Simulation summary

scalar-relativistic PBE0 gives an isolated Fe⁰–Zr⁰ atom pair (lowest state found, impact parameter b = 0, vs. Ecm) (remark: not checked against measurements) a distance of closest approach at 1000 eV of 0.590 Å and a distance of closest approach at 3000 eV of 0.4099 Å.
ωB97M-V//r2SCAN+rVV10 predicts that the reaction O-H* + Si2Cl6 → O-Si(SiCl3)Cl2* + HCl (first ligand exchange; SiCl3 = trichlorosilyl) on monoclinic HfO2(-111) with hydroxyl coverages of 2.3 OH/nm² (terminal) and 2.3 OH/nm² (bridging) (lateral cell area of 1.31 nm²) (remark: not checked against measurements) has an E_ads before reaction (negative = bound) of -1.72 eV, a reaction energy from separated reactants to separated products of -1.63 eV, an E(adsorbed products) − E(separated reactants), before desorption of -2.25 eV and an energy cost of desorbing the gaseous product from the surface of 0.62 eV.
transition-state theory on ωB97M(2)//PBE0-D3(BJ) gives the gas-phase reaction Rh(C5Me5)(chd) + H2 → RhH(chd) + C5Me5H (chd: 1,3-cyclohexadiene) (remark: not checked against measurements; the saddle lies below the separated products; far from the other functionals; oxidative addition wasn't searched) a log10 of the pseudo-first-order rate coefficient (s⁻¹) at 200 °C under 100 Pa of the co-reactant of -20.2, a log10 of the pseudo-first-order rate coefficient (s⁻¹) at 300 °C under 100 Pa of the co-reactant of -14.8 and a log10 of the pseudo-first-order rate coefficient (s⁻¹) at 400 °C under 100 Pa of the co-reactant of -11.7.
r2SCAN + T-matrix and Boltzmann transport gives a gold substitutional on magnesium in MgO (1×10²⁰ cm⁻³ of defects in the -1 charge state, neglecting phonon-carrier scattering) (remark: this method missed its lab check on dopants that give free carriers; the defect's scattering is probably a little low; may not be converged in the phonon mesh) a relative decrease in lattice thermal conductivity κL at 300 K of 32 % and a 1/κ_defective − 1/κ_pristine at 300 K of 8.9 m K/kW.
ωB97X-D3(BJ) gives gaseous Hf(vinyl)4 (name: tetravinylhafnium) a centre-to-ligand Hf–C distance of 2.195 Å, a minimum bond angle θ(C–Hf–C) of 107 deg and a largest C–Hf–C bond angle of 111 deg.
hybrid DFT (HSE06) gives an O vacancy near the interface of amorphous HfO2 on amorphous In2O3 (1.3 Å into the amorphous In2O3 from interface 1, at a site bonded to 1 Hf + 3 In) (remark: one site in one model; one charge is only metastable; a nearby site is lower; a lower state of another sort isn't counted; not converged with the cell's size; a lower structure may be missing; this method missed its lab check) a (+2/0) charge transition level above the VBM of amorphous In2O3 of 3.15 eV, a trap level (+2/0) below EC of a-In2O3 of -1.12 eV, a (+2/0) charge transition level above the VBM of amorphous HfO2 of 3.43 eV and a trap level (+2/0) below EC of a-HfO2 of 2.13 eV.
RPBE//rev-vdW-DF2 gives the elementary step *Al(acac)(CH3) → *Al(CH3) + *acac on NiAl(110) (Al/Ni-terminated) (acac: acetylacetonate) (remark: DFT didn't follow the whole path) an activation energy (Ea) relative to the adsorbed reactant state of 1.11 eV.
DFT (r2SCAN) gives an O atom (bonded to 3 In and 1 Zn; 2.75 Å from the defect) at interstitial H (charge +1; as a hydroxyl; nearest metals Zn at 2.4 Å, In at 2.7 Å, In at 2.7 Å, Zn at 2.8 Å and In at 2.9 Å) in amorphous In-Zn oxide (In:Zn = 2:1) (remark: such values missed their lab check; a learned potential made the glass; includes a lasting rearrangement of the glass; the sign means little, as η is near 1) a ¹⁷O QCC (C_Q) of 2.87 MHz and a quadrupolar asymmetry parameter ηQ of 0.94.
RPBE on r2SCAN geometries predicts that W on Ni's site in NiSi in Pnma (rich limits set by the pure elements or spontaneous vacancies, ignoring other compounds) (remark: not checked against measurements) has a solution energy of W under Ni-rich conditions, relative to bulk W of 1.81 eV and a solution energy of W under Si-rich conditions, relative to bulk W of 0.89 eV.
RPBE//rev-vdW-DF2 gives the reaction Ir(MeCp)(chd)* + O* → Ir(cyclo[C(CH2)CHCHCHCH])(chd)* + OH* on Ir(211) (chd: 1,3-cyclohexadiene) (remark: this method puts whole depositions too far uphill; a pose with a barely broken bond is lower) a ΔE of reaction with adsorbates at infinite separation of -0.66 eV.
hybrid DFT (HSE06) predicts that a mercury substitutional on aluminum in α-Al2O3 in R-3c (lowest-energy configuration for each charge state) (remark: not checked against measurements) has a relaxation volume (charge state -1, electron reservoir at the VBM) of 14.3 Å3, a charge-state -1 relaxation volume, Fermi level pinned to the conduction band edge of 6.1 Å3, a biaxial strain coefficient of the formation energy ((001) plane, tensile strain positive) in charge state -1, Fermi energy at the valence-band maximum of -521 meV/% and a linear coefficient of E_f(ε) for uniaxial stress in the [100] direction, ε > 0 in tension, charge state -1, εF at the VBM of -183 meV/%.
DD-PBE0 gives nitrogen substituting for oxygen in amorphous gallium zinc oxide with Ga:Zn = 1:5 (where the host O had bonds of 1.84 Å to Ga and 1.96, 2.06 and 2.15 Å to Zn, Fermi level at the bottom of the conduction band, with respect to 1/2 N2 and 1/2 O2) (remark: a learned potential made the glass; not checked against measurements, and a related check on crystals missed; one site in one model) an energy of formation for charge state +1 of 6.71 eV and an energy of formation for charge state -1 of 2.83 eV.